| compound | case | method | remark | activation enthalpy at 298 K (from separated reactants, singlet path) [kJ/mol] |
|---|---|---|---|---|
| reaction of MoO₂Cl₂ with CH₃SH to form MoO₂(CH₃S)Cl and HCl in the gas phase | - | ωB97M-V//ωB97X-D3(BJ) | this method missed its lab check on activation energies | 57.1 |
| gas-phase oxidative addition of Si₂H₆ to the Rh amidinate Rh(Me-amd)(CO)₂ to give Rh(Me-amd)(SiH₃)₂(CO)₂ | Me-amd: N,N'-dimethylacetamidinate | PBE0-D3(BJ)//ωB97X-D3(BJ) | the same calculation in ωB97M-V missed its lab check on activation energies | 36.0 |